Computed values

Task: estimate the r²SCAN+rVV10 result for the etch step (*Si)SiF3 + F(g) → *Si• + SiF4(g) (F• breaking the last Si-Si back bond; once the site has reacted with 2 F2) on Si(111) capped by a monolayer of F, one on each topmost Si (surface area of 1.15 nm² per cell) (remark: this method missed its lab check on barriers; an adsorbed atom starts beneath the surface; its electronic state is in doubt; no saddle was found; semilocal DFT tends to lower or remove radicals' barriers).
Answer: overall barrier including desorption (largest rise from any state to a later one) 0.42 eV